Q: What does r2SCAN give for TbRh2B2C in I4/mmm?
A: The absorption cross section per unit volume of a small sphere in water from 400 to 700 nm is 16 μm²/μm³ and the absorption cross section per unit volume of a small sphere in water from 700 to 1350 nm is 6.6 μm²/μm³.

Task: estimate the r2SCAN result for Pa$_2$CH$_2$ in P$\bar{3}$m1.
Answer: absorption cross section per unit volume of a small sphere in water from 400 to 700 nm 14 μm²/μm³ and absorption cross section per unit volume of a small sphere in water from 700 to 1350 nm 8.0 μm²/μm³

Task: estimate the r2SCAN result for Zr2Pt9Ag in P4/mmm.
Answer: absorption cross section per unit volume of a small sphere in water from 400 to 700 nm 10 μm²/μm³ and absorption cross section per unit volume of a small sphere in water from 700 to 1350 nm 3.8 μm²/μm³

Task: estimate the r2SCAN result for NiMgSi in Pnma.
Answer: absorption cross section per unit volume of a small sphere in water from 400 to 700 nm 21 μm²/μm³ and absorption cross section per unit volume of a small sphere in water from 700 to 1350 nm 4.6 μm²/μm³

Task: estimate the r2SCAN result for ZnAgPtPd in P4mm.
Answer: absorption cross section per unit volume of a small sphere in water from 400 to 700 nm 20 μm²/μm³ and absorption cross section per unit volume of a small sphere in water from 700 to 1350 nm 5.9 μm²/μm³

Task: estimate the r2SCAN result for Ta$_2$Eu$_3$N$_6$ in I4/mmm.
Answer: absorption cross section per unit volume of a small sphere in water from 400 to 700 nm 7.5 μm²/μm³ and absorption cross section per unit volume of a small sphere in water from 700 to 1350 nm 3.8 μm²/μm³

Task: estimate the r2SCAN result for Rh$_6$Hf$_5$Sc in Cmmm.
Answer: absorption cross section per unit volume of a small sphere in water from 400 to 700 nm 20 μm²/μm³ and absorption cross section per unit volume of a small sphere in water from 700 to 1350 nm 7.6 μm²/μm³

Task: estimate the r2SCAN result for NiGe2 in Fm-3m.
Answer: absorption cross section per unit volume of a small sphere in water from 400 to 700 nm 12 μm²/μm³ and absorption cross section per unit volume of a small sphere in water from 700 to 1350 nm 6.2 μm²/μm³

Q: What does r2SCAN give for NbP in I4$_1$md?
A: The absorption cross section per unit volume of a small sphere in water from 400 to 700 nm is 11 μm²/μm³ and the absorption cross section per unit volume of a small sphere in water from 700 to 1350 nm is 3.9 μm²/μm³.

Q: What does r2SCAN give for PtPd in Pmmn?
A: The absorption cross section per unit volume of a small sphere in water from 400 to 700 nm is 12 μm²/μm³ and the absorption cross section per unit volume of a small sphere in water from 700 to 1350 nm is 2.4 μm²/μm³.

Q: What does r2SCAN give for MgRh3Al2 in P4/mmm?
A: The absorption cross section per unit volume of a small sphere in water from 400 to 700 nm is 19 μm²/μm³ and the absorption cross section per unit volume of a small sphere in water from 700 to 1350 nm is 6.6 μm²/μm³.

Q: What does r2SCAN give for CaRuSi2 in P21/m?
A: The absorption cross section per unit volume of a small sphere in water from 400 to 700 nm is 15 μm²/μm³ and the absorption cross section per unit volume of a small sphere in water from 700 to 1350 nm is 8.9 μm²/μm³.

Task: estimate the r2SCAN+rVV10 result for BaIn2Sb in P4mm.
Answer: absorption cross section per unit volume of a small sphere in water from 400 to 700 nm 9.2 μm²/μm³ and absorption cross section per unit volume of a small sphere in water from 700 to 1350 nm 3.0 μm²/μm³

Task: estimate the r2SCAN+rVV10 result for La$_3$SiSb in Cmmm.
Answer: absorption cross section per unit volume of a small sphere in water from 400 to 700 nm 15 μm²/μm³ and absorption cross section per unit volume of a small sphere in water from 700 to 1350 nm 5.8 μm²/μm³

Q: What does r2SCAN give for Au$_4$Ag$_5$Cu$_2$ in P2/m?
A: The absorption cross section per unit volume of a small sphere in water from 400 to 700 nm is 30 μm²/μm³ and the absorption cross section per unit volume of a small sphere in water from 700 to 1350 nm is 2.4 μm²/μm³.

Task: estimate the r2SCAN result for Mg3PdAl3Sn2 in P-62m.
Answer: absorption cross section per unit volume of a small sphere in water from 400 to 700 nm 9.7 μm²/μm³ and absorption cross section per unit volume of a small sphere in water from 700 to 1350 nm 2.3 μm²/μm³